{"formula": "Y2GaSe", "sg": "Cmcm, no. 63", "xc": "r²SCAN", "mean Bader charge (Y) [e]": 1.61, "mean Bader charge (Ga) [e]": -1.61, "mean Bader charge (Se) [e]": -1.61}
{"formula": "hexagonal rubidium zinc fluoride", "xc": "r²SCAN", "mean Bader charge (Rb) [e]": 0.91, "mean Bader charge (Zn) [e]": 1.50, "mean Bader charge (F) [e]": -0.80}
{"formula": "Hf4NbC4", "sg": "I4/m, no. 87", "xc": "r²SCAN", "mean Bader charge (Hf) [e]": 1.85, "mean Bader charge (Nb) [e]": 1.10, "mean Bader charge (C) [e]": -2.12}
{"formula": "GeNb2O6", "sg": "C2/c", "xc": "r²SCAN", "mean Bader charge (Ge) [e]": 1.44, "mean Bader charge (Nb) [e]": 2.88, "mean Bader charge (O) [e]": -1.20}
{"formula": "Ti4WGa3", "sg": "I4/mmm, no. 139", "xc": "r²SCAN", "mean Bader charge (Ti) [e]": 1.12, "mean Bader charge (W) [e]": -1.42, "mean Bader charge (Ga) [e]": -1.03}
{"formula": "Fe3Ni3B2", "sg": "P21, no. 4", "xc": "r²SCAN", "mean Bader charge (Fe) [e]": 0.43, "mean Bader charge (Ni) [e]": -0.05, "mean Bader charge (B) [e]": -0.56}
{"formula": "Gd2Fe17N3", "sg": "R-3m, no. 166", "xc": "r²SCAN", "mean Bader charge (Gd) [e]": 1.64, "mean Bader charge (Fe) [e]": 0.07, "mean Bader charge (N) [e]": -1.51}
{"formula": "Cs4Au3As", "sg": "Pmm2, no. 25", "xc": "r²SCAN", "mean Bader charge (Cs) [e]": 0.74, "mean Bader charge (Au) [e]": -0.71, "mean Bader charge (As) [e]": -0.81}
{"formula": "LaSbTe", "sg": "P4/nmm, no. 129", "xc": "r2SCAN+rVV10", "mean Bader charge (La) [e]": 1.63, "mean Bader charge (Sb) [e]": -0.52, "mean Bader charge (Te) [e]": -1.12}
{"formula": "TiTa2Rh3", "sg": "Cmmm, no. 65", "xc": "r²SCAN", "mean Bader charge (Ti) [e]": 1.42, "mean Bader charge (Ta) [e]": 1.11, "mean Bader charge (Rh) [e]": -1.21}
{"formula": "YAsP4", "sg": "P21/m, no. 11", "xc": "r²SCAN", "mean Bader charge (Y) [e]": 1.88, "mean Bader charge (As) [e]": -0.38, "mean Bader charge (P) [e]": -0.37}
{"formula": "MgIr4Zn2Ge", "sg": "P4/mmm", "xc": "r²SCAN", "mean Bader charge (Mg) [e]": 1.63, "mean Bader charge (Ir) [e]": -0.89, "mean Bader charge (Zn) [e]": 0.60, "mean Bader charge (Ge) [e]": 0.73}
{"formula": "Y2SiO4S", "sg": "Pbcm, no. 57", "xc": "r²SCAN", "mean Bader charge (Y) [e]": 2.23, "mean Bader charge (Si) [e]": 3.30, "mean Bader charge (O) [e]": -1.61, "mean Bader charge (S) [e]": -1.35}
{"formula": "IrIBr6", "sg": "C2/m", "xc": "r2SCAN+rVV10", "mean Bader charge (Ir) [e]": 0.80, "mean Bader charge (I) [e]": 0.33, "mean Bader charge (Br) [e]": -0.19}
{"formula": "MgHg3Br8", "sg": "R-3m, no. 166", "xc": "r2SCAN+rVV10", "mean Bader charge (Mg) [e]": 1.71, "mean Bader charge (Hg) [e]": 0.77, "mean Bader charge (Br) [e]": -0.50}
{"formula": "CaLaMg2Ge2", "sg": "P-3m1, no. 164", "xc": "r²SCAN", "mean Bader charge (Ca) [e]": 1.26, "mean Bader charge (La) [e]": 1.30, "mean Bader charge (Mg) [e]": 1.40, "mean Bader charge (Ge) [e]": -2.68}
{"formula": "La2Ni3Ru", "sg": "R-3m, no. 166", "xc": "r²SCAN", "mean Bader charge (La) [e]": 1.16, "mean Bader charge (Ni) [e]": -0.49, "mean Bader charge (Ru) [e]": -0.85}
{"formula": "Hf3Ti2Cu3", "sg": "Immm, no. 71", "xc": "r²SCAN", "mean Bader charge (Hf) [e]": 0.92, "mean Bader charge (Ti) [e]": 0.60, "mean Bader charge (Cu) [e]": -1.32}
{"formula": "Zr4InC2Te", "sg": "P-6m2", "xc": "r²SCAN", "mean Bader charge (Zr) [e]": 1.64, "mean Bader charge (In) [e]": -0.96, "mean Bader charge (C) [e]": -2.24, "mean Bader charge (Te) [e]": -1.14}
{"formula": "Zr7Bi2", "sg": "P-62m", "xc": "r²SCAN", "mean Bader charge (Zr) [e]": 0.48, "mean Bader charge (Bi) [e]": -1.69}
{"formula": "SrAg2GeTe4", "sg": "I222", "xc": "r2SCAN+rVV10", "mean Bader charge (Ag) [e]": 0.14, "mean Bader charge (Sr) [e]": 1.52, "mean Bader charge (Ge) [e]": 0.44, "mean Bader charge (Te) [e]": -0.56}
{"formula": "MgNi2Fe3Sb(PO4)6", "sg": "P1, no. 1", "xc": "r2SCAN+U", "mean Bader charge (Mg) [e]": 1.78, "mean Bader charge (Ni) [e]": 1.46, "mean Bader charge (Fe) [e]": 1.73, "mean Bader charge (Sb) [e]": 3.24, "mean Bader charge (P) [e]": 3.89, "mean Bader charge (O) [e]": -1.52}
{"formula": "TaV2Ga", "sg": "P4/mmm, no. 123", "xc": "r²SCAN", "mean Bader charge (Ta) [e]": -0.13, "mean Bader charge (V) [e]": 0.47, "mean Bader charge (Ga) [e]": -0.81}
{"formula": "YAuSnSeS2", "sg": "Cmcm, no. 63", "xc": "r2SCAN+rVV10", "mean Bader charge (Y) [e]": 2.02, "mean Bader charge (Au) [e]": -0.05, "mean Bader charge (Sn) [e]": 1.10, "mean Bader charge (Se) [e]": -1.04, "mean Bader charge (S) [e]": -1.01}